DFT results

La3YSe6 (Pnnm, no. 58) was studied in r2SCAN+SOC, where its spin-orbit-induced spin splitting in the valence band equals 0.00 meV, its VB spin-splitting coefficient α equals 0.00 eV Å, its conduction-band spin splitting equals 0.00 meV and its coefficient α of the linear-in-k spin splitting in the conduction band equals 0.00 eV Å. Within r2SCAN+SOC, K4BeO3 (P-1, no. 2) is found to have a spin-orbit-induced spin splitting in the valence band of 0.00 meV, a VB spin-splitting coefficient α of 0.00 eV Å, a conduction-band spin splitting of 0.00 meV and a coefficient α of the linear-in-k spin splitting in the conduction band of 0.00 eV Å. LaOS (Cmce, no. 64) was studied in r2SCAN+SOC, where its spin-orbit-induced spin splitting in the valence band equals 0.00 meV, its VB spin-splitting coefficient α equals 0.00 eV Å, its conduction-band spin splitting equals 0.00 meV and its coefficient α of the linear-in-k spin splitting in the conduction band equals 0.00 eV Å. Within r2SCAN+SOC, HgPSeS2 (P-1, no. 2) is found to have a spin-orbit-induced spin splitting in the valence band of 0.00 meV, a VB spin-splitting coefficient α of 0.00 eV Å, a conduction-band spin splitting of 0.00 meV and a coefficient α of the linear-in-k spin splitting in the conduction band of 0.00 eV Å. C14H12O2 (P-1, no. 2) was studied in r2SCAN+SOC, where its spin-orbit-induced spin splitting in the valence band equals 0.00 meV, its VB spin-splitting coefficient α equals 0.00 eV Å, its conduction-band spin splitting equals 0.00 meV and its coefficient α of the linear-in-k spin splitting in the conduction band equals 0.00 eV Å. Within r2SCAN+SOC, Sr3BiRhO6 (R-3c, no. 167) is found to have a spin-orbit-induced spin splitting in the valence band of 0.00 meV, a VB spin-splitting coefficient α of 0.00 eV Å, a conduction-band spin splitting of 0.00 meV and a coefficient α of the linear-in-k spin splitting in the conduction band of 0.00 eV Å. Within r2SCAN+SOC, C6H7NO3S (Pca21) is found to have a spin-orbit-induced spin splitting in the valence band of 2 meV and a conduction-band spin splitting of 0.00 meV. Sr6N3Br2F (P-3m1, no. 164) was studied in r2SCAN+SOC, where its spin-orbit-induced spin splitting in the valence band equals 0.00 meV, its VB spin-splitting coefficient α equals 0.00 eV Å, its conduction-band spin splitting equals 0.00 meV and its coefficient α of the linear-in-k spin splitting in the conduction band equals 0.00 eV Å. Within r2SCAN+SOC, Cs4CdP2 (R-3m, no. 166) is found to have a spin-orbit-induced spin splitting in the valence band of 0.00 meV, a VB spin-splitting coefficient α of 0.00 eV Å, a conduction-band spin splitting of 0.00 meV and a coefficient α of the linear-in-k spin splitting in the conduction band of 0.00 eV Å. CsRb2Mg2Cl7 (I4/mmm, no. 139) was studied in r2SCAN+SOC, where its spin-orbit-induced spin splitting in the valence band equals 0.00 meV, its VB spin-splitting coefficient α equals 0.00 eV Å, its conduction-band spin splitting equals 0.00 meV and its coefficient α of the linear-in-k spin splitting in the conduction band equals 0.00 eV Å. Li3YAc2Se6 (C2/m) was studied in r2SCAN+SOC, where its spin-orbit-induced spin splitting in the valence band equals 0.00 meV, its VB spin-splitting coefficient α equals 0.00 eV Å, its conduction-band spin splitting equals 0.00 meV and its coefficient α of the linear-in-k spin splitting in the conduction band equals 0.00 eV Å. Within r2SCAN+SOC, C32H28Ag2F2N2O4 (P-1, no. 2) is found to have a spin-orbit-induced spin splitting in the valence band of 0.00 meV, a VB spin-splitting coefficient α of 0.00 eV Å, a conduction-band spin splitting of 0.00 meV and a coefficient α of the linear-in-k spin splitting in the conduction band of 0.00 eV Å. Ba2AgP2 (C2/m, no. 12) was studied in r2SCAN+SOC, where its spin-orbit-induced spin splitting in the valence band equals 0.00 meV, its VB spin-splitting coefficient α equals 0.00 eV Å, its conduction-band spin splitting equals 0.00 meV and its coefficient α of the linear-in-k spin splitting in the conduction band equals 0.00 eV Å. Within r2SCAN+SOC, Tl2NbO3F (I4mm, no. 107) is found to have a spin-orbit-induced spin splitting in the valence band of 0.00 meV and a conduction-band spin splitting of 0.00 meV. Within r2SCAN+SOC, BaSnS3 (Pnma, no. 62) is found to have a spin-orbit-induced spin splitting in the valence band of 0.00 meV, a VB spin-splitting coefficient α of 0.00 eV Å, a conduction-band spin splitting of 0.00 meV and a coefficient α of the linear-in-k spin splitting in the conduction band of 0.00 eV Å. Ca3AlP3 (Cmce, no. 64) was studied in r2SCAN+SOC, where its spin-orbit-induced spin splitting in the valence band equals 0.00 meV, its VB spin-splitting coefficient α equals 0.00 eV Å, its conduction-band spin splitting equals 0.00 meV and its coefficient α of the linear-in-k spin splitting in the conduction band equals 0.00 eV Å.